Computed values

Calculations on a free-standing 0.63 nm thick (110) film of RhAl in Pm-3m (3 atomic layers) with RPBE on rescaled r²SCAN geometries (remark: not checked against measurements) yield an energy ΔE above the bulk crystalline phase (T = 0 K) of 0.451 eV atom⁻¹ and a (E − E_bulk)/A at 0 K (A the nominal surface area) of 1.68 J m⁻².

With PBEsol on rescaled r²SCAN geometries, we obtain for a free-standing 1.85 nm thick (010) film of TiSi2 in Fddd (with a the shortest axis and c the longest, 27 atomic layers, both faces Si-terminated and cut 0.72 Å above the next Ti layer) (remark: not checked against measurements) an energy ΔE above the bulk crystalline phase (T = 0 K) of 0.204 eV atom⁻¹ and a (E − E_bulk)/A at 0 K (A the nominal surface area) of 2.18 J m⁻².

Calculations on a suspended 1.72 nm diameter [110]-oriented nanowire of Pt in No. 225 (43 atoms per unit cell) with RPBE on rescaled PBEsol geometries (remark: not checked against measurements) yield an energy ΔE above the bulk crystalline phase (T = 0 K) of 0.326 eV atom⁻¹ and a (E − E_bulk)/A at 0 K (A the nominal surface area) of 1.44 J m⁻².

With RPBE on rescaled r²SCAN geometries, we obtain for a freestanding (10-10) thin film (t = 0.71 nm) of Os in No. 194 (slab of 6 atomic layers cleaved to leave Os 0.79 Å above the underlying plane on each face) (remark: not checked against measurements) an energy ΔE above the bulk crystalline phase (T = 0 K) of 0.790 eV atom⁻¹ and a (E − E_bulk)/A at 0 K (A the nominal surface area) of 3.15 J m⁻².